crystal	symmetry	system	theory	remark	result
otherwise clean Si₀.₅Ge₀.₅(001)-(2×1) strained to the Si lattice constant (−2.0%)	-	reaction SiH2* → SiH* + H* (decomposition of an adsorbed fragment; the group's H moves to a surface Ge atom that is bonded to its site) bridging neighbouring atoms of two dimers in one row (Si and Si), 2.36 nm² supercell	HSE06-D3(BJ)//r²SCAN+rVV10	r2SCAN+rVV10 missed its lab check on barriers; one random arrangement of the alloy; the reference surface relaxed to a lower form	activation barrier 1.22 eV; reverse barrier 0.66 eV
Mo	No. 229	solute In on the (110) surface, In embedded in the topmost layer at the base of the step, replacing one Mo, In–In spacing 8.1 Å along the step, steps running along [11̄1] between 11.5 Å terraces on non-reconstructed vicinal (5 4 1̄)	DFT-PBEsol	-	height above the unrelaxed step edge -1.71 Å; offset from the unrelaxed step edge towards the lower terrace 1.58 Å; shortest In-Mo distance 2.74 Å
single Co atom adsorbed on Ru(0001) with a monolayer of H in the fcc hollow sites	-	-	r²SCAN+rVV10	this method missed its lab check on barriers	hopping diffusion barrier in the easiest direction 0.407 eV
amorphous Al2O3 with 7.2 F per nm²	-	surface Al atom (bonded to 2 F and 2 O; 1.0 Å below the surface's top heavy atom)	r²SCAN+rVV10	one small patch, and a learned potential made the glass; the surface is metastable, as it has a lower form	shortest bond length Al-F 1.65 Å; longest bond length Al-F 1.72 Å; shortest bond length Al-O 1.79 Å; longest bond length Al-O 1.82 Å
Si(100)-(2×1), with one H on each dimer atom	-	etch step (*Si)2(*SiH)SiCl + HF(g) → (*Si)2SiClF + *SiH2 (HF breaking the Si-Si dimer bond), 1.18 nm² cell	RPBE//r²SCAN+rVV10	not checked against measurements	adsorption energy before reaction (negative if bound) -0.01 eV; reaction energy (from the separated reactants to the product) -0.64 eV
a-InGaZnO₄ model prepared by cooling at 3 K/ps	-	O atom (bonded to 2 In and 1 Ga; 3.22 Å from the defect) at an O vacancy (charge 0; the missing O was bonded to 2 In and 1 Zn; nearest metals Zn at 1.6 Å, In at 1.9 Å, In at 1.9 Å, Ga at 3.3 Å and Zn at 3.6 Å)	LAK on r²SCAN geometries	such values missed their lab check; a learned potential made the glass	quadrupole coupling C_Q of ¹⁷O 5.30 MHz
the gas-phase dissociative ionization e⁻ + IrO2H2 → Ir(O)H2⁺ + O + 2 e⁻	-	-	B2GP-PLYP-D3(BJ)//ωB97X-D3(BJ)	not checked against measurements	thermochemical threshold energy at 0 K 14.16 eV
ferroelectric orthorhombic HfO₂	-	Ta interstitial defect, using elemental reference phases for the atomic chemical potentials	DFT-HSE06	a lower state may be missing; a hybrid suits this metal reservoir poorly; not checked against measurements	formation energy with Fermi level in mid gap 4.73 eV; most stable charge with Fermi level in mid gap 4 e; formation energy with Fermi level at valence band top (charge +4) -7.41 eV; formation energy with Fermi level at valence band top (charge +3) -4.28 eV; formation energy with Fermi level at valence band top (charge +2) -0.77 eV; formation energy with Fermi level at valence band top (charge +1) 2.84 eV
a-SiO₂ slab with 4.1 surface OH per nm²	-	MoOCl4 adsorbed on a full inhibitor layer of butylphosphonic acid (bound by BuPO3H2 + OH* → PC4H10O3* + H2O; 3.4 per nm²), surface cell area 1.45 nm²	transition-state theory on HSE06-D3(BJ)//r²SCAN+rVV10	not checked against measurements; one patch of a glass that a learned potential made; the slab has a lower form; with estimated vibrations	Arrhenius activation energy of molecular desorption (400 °C) 0.70 eV; log10 of the rate constant of molecular desorption in s⁻¹ (250 °C) 9.8; log10 of the rate constant of molecular desorption in s⁻¹ (400 °C) 11.3; log10 of the rate constant of molecular desorption in s⁻¹ (550 °C) 12.3
reaction Mo(N(CH3)2)(NH3)* → Mo(N(CH3)2)* + NH3* on Mo/N-terminated β-Mo2N(001)	-	-	harmonic transition-state theory on r²SCAN+rVV10//rev-vdW-DF2	the same calculation in rev-vdW-DF2 missed its lab check on barriers; the program warned about an electronic state	log10 of the backward rate constant in s⁻¹ (300 °C, per site at unit coverages) 7.4
glassy Ta₃N₅	-	reaction Ta-N + H2O → Ta-OH + H-N of one molecule with one Ta-N bond, for one 2.09 Å Ta–N linkage taken as typical, its attacked Ta having 5 bonds to N and its outgoing N bridging 4 Ta at 97°, 99° and 148° to the linkage	rev-vdW-DF2 on r²SCAN+rVV10 geometries	barely checked against measurements; a learned potential made the glass; other bonds change too; probably about 0.2 eV too low, to judge by coupled cluster on molecules; the search is unsure in glasses with a metal; the attacked bond doesn't fully break	transition-state energy (relative to the free gas and the empty glass) 0.35 eV; activation barrier (from the molecule's lowest state beside the bond) 0.82 eV
In-Ga-O in the amorphous phase (In:Ga at. ratio 1:1)	-	O atom (bonded to 3 In and 1 Ga; 3.75 Å from the defect) at interstitial H (charge -1; as a hydroxyl; nearest metals Ga at 2.4 Å, In at 2.6 Å, Ga at 2.9 Å, Ga at 3.0 Å and Ga at 3.1 Å)	HSE06 on r²SCAN geometries	such values missed their lab check; a learned potential made the glass; metals trap two of the electrons, and in HSE06 such forms are almost never as stable as charge +1; includes a lasting rearrangement of the glass	quadrupole coupling C_Q of ¹⁷O -2.36 MHz